Computed values

Compound, Space group, Case, Theory, Remark, Result
hexagonal La2O3, P-3m1, C on O's site, r2SCAN, the host may rearrange around C_O(+6); C_O(+6) may not be converged; the host may rearrange around C_O(+4), trap level E_t − E_v (6+/4+) 1.47 eV
tetragonal sodium palladium chloride Na2PdCl4 (001) surface, P4/ncc, PdCl4 termination above 4 Na, r2SCAN, -, "surface relaxation Δz of the outer Cl atoms (relative to the slab center, outward positive) -0.01 Å; surface relaxation Δz of the outer Pd atoms (relative to the slab center, outward positive) -0.05 Å"